We ran DFT (r2SCAN) on wurtzite-type Al$_{0.67}$Sc$_{0.33}$N with yttrium substituted on 16.7% of the cation sites ((0001) film at +3% biaxial strain, one quasi-random Al24Sc16Y8N48 cell, uniform polarization reversal through the layered hexagonal structure) and found that its switched charge density along c divided by two (P$_s$) is 67.0 μC/cm2.
We ran r2SCAN+rVV10 on polar orthorhombic (Pca21) ZrO2 with Si on 3.12% of the cation sites and Ti on 3.12% of the cation sites (stress-free, one quasi-random Zr30SiTiO64 cell, single domain, axis 1 the long one and 3 along the polarization as counted from fluorite) (remark: not checked against measurements; the polar phase is strongly distorted) and found that its C44 is 68 GPa, its C55 is 45 GPa and its C66 is 70 GPa.
We ran harmonic transition-state theory on rev-vdW-DF2 on Ru(acac)3* ⟶ Ru(CH$_3$C(O)CHC(CH$_2$)O)(acac)2* + H* over Ru(0001) at a precoverage of 15.7 Zn nm⁻² (1.59 nm² cell, acac: acetylacetonate) (remark: this method missed its lab check on clean surfaces' barriers; may be too fast, as any rise to the separated fragments isn't counted) and found that its log10 k$_f$(200 °C) in s⁻¹ is -1.2, its log10 k$_f$(300 °C) in s⁻¹ is 1.1, its log10 k$_f$(400 °C) in s⁻¹ is 2.8 and its log10 of the reactive sticking coefficient at 300 °C is -13.9.
We ran r2SCAN+rVV10 on a chromium adatom on palladium (111) (remark: this method missed its lab check on metal adatoms; the slab's magnetism may be an artefact) and found that its ΔE$_{ads}$ from the free atom (negative = exothermic) is -3.113 eV.
When vacant O site near the boundary between non-crystalline La$_2$O$_3$ and non-crystalline HfO$_2$ (0.5 Å into the amorphous HfO2 from interface 1, total charge 0, reaction: the O vacancy + H2 → 2 H on its cations) is calculated with r2SCAN+rVV10 (remark: one path at one site in one model; may include a change elsewhere in the stack; a lower spin state wasn't relaxed; not checked against measurements), the barrier height for the reverse reaction is 3.39 eV.
When an In atom (bonded to 5 O; 2.56 Å from the defect) at interstitial H (charge +1; as a hydroxyl; nearest metals Ga at 2.4 Å, In at 2.6 Å, Ga at 2.7 Å, Ga at 2.9 Å and Ga at 3.0 Å) in a-In-Ga-O (cation ratio In:Ga = 1:5) is calculated with LAK on r2SCAN geometries (remark: such values missed their lab check, which had only other elements; a learned potential made the glass), the C_Q (e²qQ/h) of ¹¹⁵In is 183 MHz.
We ran RPBE on r2SCAN geometries on a Ga substitutional on W in cubic tungsten mononitride (WN) (space group Pm$\bar{3}$m) (rich limits set by the pure elements or spontaneous vacancies, ignoring other compounds) (remark: not checked against measurements) and found that its dissolution energy of Ga from bulk Ga (W-rich) is 2.71 eV and its dissolution energy of Ga from bulk Ga (N-rich) is 2.23 eV.
We ran DFT (r2SCAN) on near-interface C_O after H addition in a stack of amorphous Al$_2$O$_3$ on (001)-oriented bixbyite In$_2$O$_3$ (0.4 Å into the amorphous Al2O3 from interface 1) (remark: one site in one model; not checked against measurements) and found that its binding energy with respect to atomic H (positive = exothermic binding), q = -1 → -1 is 4.28 eV.
When a random atom in amorphous InGaZnO$_4$ cooled from the melt at 3 K/ps (defect-free) is calculated with r2SCAN ΔSCF (remark: not checked against measurements; a learned potential made the glass), the site-averaged O 1s CLS (64 sites, site BE minus mean O BE in the defect-free film) is 0.01 eV, the O 1s BE shift vs. the defect-free film's O mean (lowest of 64 sites) is -0.83 eV, the O 1s binding energy minus its mean over O atoms in the defect-free film, highest of 64 sites is 0.97 eV, the 1-standard-deviation spread of the O 1s XPS chemical shift over 64 sites is 0.42 eV and the site-averaged oxygen 1s core-electron binding energy shift (ΔCEBE) for the 8 sites bonded to 2 gallium and 1 zinc atoms, relative to the oxygen mean in the defect-free film is 0.26 eV.
When H2O adsorbed on Mo(321) precovered with 1.2 PhEt per nm² (1.67 nm² cell, PhEt: ethylbenzene) is calculated with RPBE//rev-vdW-DF2 (remark: the same calculation in rev-vdW-DF2 missed its lab check on clean surfaces), the energy of adsorption (negative = exothermic) is -0.36 eV.
When CH$_3$CH$_2$I* → CH$_3$CHI* + H* on Rh(111) precovered with 3.0 CH$_2$CHCH$_2$/nm² (1.01 nm² cell) is calculated with RPBE//rev-vdW-DF2 (remark: the layer rearranges into a higher form than its reference, and a lower one may exist; an adsorbed state may be short-lived; the barrier may be too high, as the path starts above the reactants' lowest state), the reverse reaction barrier with respect to separately adsorbed products is 0.31 eV.
We ran r2SCAN ΔSCF on r2SCAN+rVV10 geometries on a surface O atom (bonded to 2 Ga; accepting an H bond from N; 1.8 Å below the adsorbate-free surface's top heavy atom; one of 2 alike) beside reacted Hf(NMe2)4 (turned into C8H26HfN4 (with H2 from the slab, on O)) on hydroxylated β-Ga$_2$O$_3$(010) (5.8 terminal OH/nm², 5.8 bridging OH/nm²) (coverage 0.73 per nm²) (remark: its lab check passed, but had no case like this; other products may be lower) and found that its O 1s BE (vs. E$_{vac}$ of the adsorbate-free surface, one-point calibration to experiment) is 534.64 eV, its ΔBE(O 1s) vs. the substrate peak is -1.10 eV, its O 1s XPS shift due to initial-state effects, measured from the substrate's own peak is -1.02 eV and its final-state contribution to the O 1s core-level shift relative to the substrate peak is -0.08 eV.
We ran HSE06-D3(BJ)//r2SCAN+rVV10 on the etch step CH3F(g) → CH3 (on 1 O) + F (on 1 Al) (CH3F breaking its C-F bond) on bare α-Al$_2$O$_3$(1$\bar{1}$02) slab (1.22 nm² cell) and found that its theoretical initial thin-slab band gap including surface states is 5.74 eV, its vacuum-aligned HOMO level of the starting slab is -7.38 eV, its lowest unoccupied level of the slab relative to the vacuum level before reaction is -1.64 eV, its theoretical E$_{gap}$ (thin slab, incl. surface states, TS) is 4.10 eV and its theoretical E$_{gap}$ (thin slab, incl. surface states, products adsorbed) is 5.66 eV.
We ran DFT (r2SCAN) on an O atom (bonded to 2 In and 2 Ga; to 1 In and 2 Ga without the defect; 2.46 Å from the defect) at interstitial H (charge -1; as a hydroxyl; nearest metals Ga at 2.3 Å, Ga at 2.4 Å, In at 2.6 Å, In at 2.8 Å and Ga at 3.0 Å) in a-In-Ga-O (cation ratio In:Ga = 2:1) (remark: such values missed their lab check; a learned potential made the glass; it may ionize in a larger cell; metals trap two of the electrons, and in HSE06 such forms are almost never as stable as charge +1; includes a lasting rearrangement of the glass) and found that its oxygen-17 quadrupolar coupling C_Q is 4.08 MHz and its electric field gradient asymmetry parameter is 0.86.
When gaseous SiCpF (name: (cyclopentadienyl)fluorosilicon) is calculated with binary-encounter-Bethe (BEB) theory on G0W0 levels//ωB97X-D3(BJ) (remark: not checked against measurements), the electron collisional ionisation rate coefficient in a Maxwellian plasma with kT_e = 2 eV is 5.8e-16 m³/s, the electron collisional ionisation rate coefficient in a Maxwellian plasma with kT_e = 3 eV is 4.1e-15 m³/s, the electron collisional ionisation rate coefficient in a Maxwellian plasma with kT_e = 5 eV is 2.4e-14 m³/s and the electron collisional ionisation rate coefficient in a Maxwellian plasma with kT_e = 10 eV is 1.2e-13 m³/s.
When O/Ta(110) with 6.5 O atoms nm⁻² adsorbed on the originally clean surface (0.92 nm² cell) is calculated with r2SCAN+rVV10, the Q$_{Bader}$ (mean) of added O bound to 3 Ta is -1.26 e and the d_O-Ta (avg.), added O bound to 3 Ta is 2.039 Å.
When an Y substitutional on Hf adjacent to a W substitutional on Hf in ordered Hf$_{0.5}$Zr$_{0.5}$O$_2$ (space group Pc) (polar orthorhombic phase, Hf and Zr in alternate (001) planes, charge 0, spin 1/2, about C1 symmetry, nucleus: O with 1 W at 2.00 Å, 2 Zr at 2.15 to 2.27 Å and 1 Hf at 2.36 Å, 2.0 Å from the atom with the most spin) is calculated with r2SCAN on HSE06 geometries, the e²qQ/h for ¹⁷O is -2.66 MHz and the integrated spin magnetization in the atom's Voronoi volume is 0.027 electrons.
We ran PBEsol on HSE06 geometries on a Mo substitutional on Ge in rutile germania (charge 0, spin 1, about D2h symmetry, nucleus: O with 3 Ge at 1.87 to 1.92 Å, 3.46 Å from the atom with the most spin, mean of 4 alike) and found that its isotropic hyperfine interaction with the oxygen-17 nucleus is -5.00 MHz, its ¹⁷O dipolar hyperfine coupling T (A∥ = a$_{iso}$ + 2T) is -0.35 MHz, its e²qQ/h for ¹⁷O is 7.79 MHz and its integrated spin magnetization in the atom's Voronoi volume is 0.006 electrons.
We ran ωB97M-V/SMD//B3LYP-D4 with no outer waters on the water-solvated [Pt(NH$_3$)(OH)$_4$(H$_2$O)] complex (octahedral, singlet) and found that its Pt IAO atomic charge is 1.70 e, its intrinsic atomic orbital charge on the ammonia ligand is 0.33 e, its mean IAO fragment charge per hydroxido ligand is -0.56 e, its net charge of the inner-sphere water molecule in the intrinsic atomic orbital basis is 0.20 e and its most positive IAO partial charge among the hydrogen atoms is 0.445 e.
When the gas-phase dissociation Me2S2⁺ → SMe⁺ (rearranged) + SMe (parent molecule: dimethyl disulfide) is calculated with ωB97M-V//ωB97X-D3(BJ) (remark: not checked against measurements), the dissociation energy D_0 is 2.60 eV.
When a Hf atom (bonded to 7 O at 1.96 to 2.43 Å; 1.9 Å from the defect's centre; 4.8 Å into the amorphous HfO2 from the interface) at an O vacancy (charge +2; 3.7 Å into the amorphous HfO2 from the interface) in a stack of HfO$_2$ on InGaZn$_4$O$_7$ (both amorphous) is calculated with HSE06 ΔSCF (remark: atoms' shifts narrowly missed their lab check; one small model of the interface; includes a wider rearrangement of the stack; atoms move off their sites; the defect has rebonded away from its first site; the frozen core made Hf's shifts 21% too large in test molecules), the Hf 4f core-electron binding energy shift (ΔCEBE), zeroed at the interior average of the amorphous HfO$_2$ film without the defect is 0.58 eV.
When an In atom (bonded to 6 O; 2.81 Å from the defect) at interstitial H (charge +1; as a hydroxyl; nearest metals In at 2.8 Å, Zn at 2.8 Å, In at 2.9 Å, Ga at 3.4 Å and In at 3.7 Å) in amorphous mixed oxide of indium, gallium and zinc in the atomic proportions 10:1:1 is calculated with LAK on r2SCAN geometries (remark: such values missed their lab check, which had only other elements; a learned potential made the glass; includes a lasting rearrangement of the glass), the C_Q (e²qQ/h) of ¹¹⁵In is -236 MHz.
We ran r2SCAN+rVV10 + transition-state theory with a kT/h prefactor on a regular Al–Sn bond near the a-Al$_2$O$_3$/SnO(001) interface (0.7 Å into the SnO from interface 1, total charge 0, reaction: Al-Sn + HF → Al-F + H-Sn) (remark: one path at one site in one model; may include a change elsewhere in the stack; more than one step, with one saddle converged; not checked against measurements) and found that its order of magnitude, log10(k/s⁻¹), of the forward rate with zero-point vibrational energy correction at 125 °C is -6.5 and its order of magnitude, log10(k/s⁻¹), of the forward rate with zero-point vibrational energy correction at 400 °C is 1.7.
We ran HSE06 on r2SCAN geometries on an O atom (bonded to 2 In and 2 Zn; 2.75 Å from the defect) at interstitial H (charge -1; as H on metal; nearest metals Zn at 1.6 Å, Zn at 1.9 Å, In at 2.2 Å, Zn at 3.0 Å and In at 3.4 Å) in a-In-Zn-O (cation ratio In:Zn = 1:2) (remark: such values missed their lab check; a learned potential made the glass; usually not the lowest form at this charge; the sign means little, as η is near 1) and found that its oxygen-17 quadrupolar coupling C_Q is 1.51 MHz.
We ran LAK + Landauer transport on solute Si at the Σ11 (332) [1$\bar{1}$0] symmetric tilt boundary of a bcc W bicrystal (substituting for W, 4.25 solute atoms per nm²) (remark: the same calculation in r2SCAN missed its lab check on pure metals' clean boundaries; may not be converged) and found that its Δγ$_{GB}$ (specific resistance change from the clean GB) is -0.78 fΩ m², its area-normalized resistance is 1.45 fΩ m², its R̄ is 51.5 % and its Landauer–Büttiker conductance per unit area is 0.3555 ×10¹⁵ S/m².
When rutile-structured TiO$_2$ with 1 yttrium substituted for titanium and 1 interstitially incorporated lithium per 16 formula units (lowest arrangement found, stress-free, space group P1, the ideal rutile cell's axes a ≤ b, single domain at 0 K and fixed strain) is calculated with DFT-LDA (remark: the same calculation in r2SCAN+rVV10 missed its lab check; the rutile cell can't hold a distortion that may lower it; undoped rutile TiO2 comes out much too soft), the lowest principal static dielectric constant is 98.9, the principal static dielectric constant ε$_2$ (ε$_1$ ≤ ε$_2$ ≤ ε$_3$) is 163 and the largest eigenvalue of the static dielectric tensor is 220.
We ran r2SCAN+rVV10 on the reaction N-H* + Ta(NMe2)5 → N-Ta(NMe2)4* + HNMe2 (first ligand exchange) on TiN(111) terminated by a full NH layer at the next N lattice sites (0.93 nm² cell) (remark: not checked against measurements) and found that its E$_{ads}$ before reaction (negative = bound) is -0.95 eV, its energy of the separated products relative to the separated reactants is 0.09 eV, its reaction energy at the most stable site found, from separated reactants to separated products is -0.61 eV and its energy of the adsorbed products relative to the separated reactants, before desorption is 0.95 eV.
When the band of the antisymmetric Hf-O stretch of O bonded to three Hf (mixed with the skeletal bend at Hf bonded to seven O; antisymmetric Hf-O stretch of O bonded to two Hf; one mode per cell) at the reacting site before the step (O)2HfCl2* + H2O → (O)2HfCl(OH)* + HCl (earlier: HfCl4 binds at O-H and loses Cl as HCl, then the grafted group loses Cl as HCl to another O-H) on hydroxylated ($\bar{1}$11)-oriented monoclinic HfO$_2$ surface with 2.3 × 10¹⁴ terminal and 2.3 × 10¹⁴ bridging OH per cm² (1.3 nm² cell) is calculated with DFT (PBEsol) (remark: not checked against measurements; less sure, as it couples to atoms that were held), the IR band intensity per simulation cell (electric field along the surface normal) is 22 km/mol.
We ran DFT (r2SCAN) on the fcc Cu Σ3(111)[1$\bar{1}$0] symmetric tilt GB (coherent twin) with Sc solute (substituting for Cu, 3.01 solute atoms per nm²) (remark: the solute's site lies off the boundary plane) and found that its shortest Sc–Cu interatomic distance is 2.53 Å, its Bader charge q$_B$ of the Sc impurity is 1.49 e and its grain boundary expansion relative to the clean boundary, measured along the boundary normal is 0.16 Å.
When the Hf(CH$_3$O)$_2$Cl$_2$···CH$_3$OH precursor complex on the gas-phase protolysis pathway to Hf(CH$_3$O)$_3$Cl + HCl (singlet) is calculated with ωB97X-D3(BJ), the entropy relative to the separated reactants at 298 K and 1 bar is -154.7 J/(mol K) and the total Hirshfeld charge of the reactant 1 fragment is -0.22 e.
We ran ωB97M-V/C-PCM//B3LYP-D4 on the breaking of the In-N bond in a cluster model of InN, In(OH)$_2$(H$_2$O)-NHIn(OH)$_2$(H$_2$O), on reaction with HF$_2$⁻ in the aqueous phase (3 further explicit waters, etchant at 1 mol/L, a path on which the metal first binds the new group) (remark: this method missed its lab check; includes the metal's uptake of water; the metal may hold too few waters; forms with a further bridge, which can be much lower, were left out) and found that its ΔG of the product complex vs. separated reactants (25 °C) is -101.1 kJ mol⁻¹.
When the reaction O-AlMeCl* + H2O → O-AlMe(OH)* + HCl (co-reactant's ligand exchange; following O-H* + AlMe2Cl → O-AlMeCl* + CH4; the grafted Al is bonded to one O and one OH of the surface) on α-cristobalite SiO$_2$(101) with a single-silanol density of 4.9 nm⁻² (1.63 nm² cell) is calculated with transition-state theory on rev-vdW-DF2//r2SCAN+rVV10 (remark: r2SCAN+rVV10 missed its lab check on barriers; a higher saddle may lie on the way), the log10(k/s⁻¹) from the adsorbed state at 400 °C is 3.4.